Computed values

## monoclinic ZrO2 [P21/c], Ga on Zr's site next to interstitial F, charge -1, spin 1/2, about C1 symmetry, nucleus: Zr with 7 O at 2.09 to 2.29 Å and 1 F at 2.15 Å, 2.22 Å from the atom with the most spin
HSE06 results
remark: this charge is never the stable one; the isotropic part is numerically unsure by about 3 MHz; the isotropic part lacks core polarization
smallest-magnitude principal value of the ⁹¹Zr hyperfine tensor: 11.8 MHz
intermediate-magnitude principal value of the ⁹¹Zr hyperfine tensor: 12.2 MHz
largest-magnitude principal value of the ⁹¹Zr hyperfine tensor: 14.2 MHz

## ordered Hf₀.₅Zr₀.₅O₂ [Pc], Y substitutional on Zr, polar orthorhombic phase, Hf and Zr in alternate (001) planes, charge +1, spin 1, about C1 symmetry, nucleus: Zr with 7 O at 2.08 to 2.19 Å, 2.13 Å from the atom with the most spin
HSE06 results
remark: a lower, rearranged state exists; the isotropic part is numerically unsure by about 3 MHz; the isotropic part lacks core polarization
smallest-magnitude principal value of the ⁹¹Zr hyperfine tensor: 7.55 MHz
intermediate-magnitude principal value of the ⁹¹Zr hyperfine tensor: 8.26 MHz
largest-magnitude principal value of the ⁹¹Zr hyperfine tensor: 8.86 MHz